Calculated properties

Calculations on an Y3Ge5(010) [Fdd2]/AlTi4N3(0001) [P63/mmc] stack with r2SCAN+rVV10 yield a work of separation W_sep of 3.35 J/m^2, a shortest distance across the interface of 2.51 Å and a work function difference (film minus the substrate) of -1.03 eV.

Calculations on a MgCN2(01-12) [R-3m]/NaF(100) [Fm-3m] stack with r2SCAN+rVV10 yield a work of separation W_sep of 0.539 J/m^2, a shortest distance across the interface of 2.10 Å and a dipole-induced potential shift at the interface of 1.88 eV.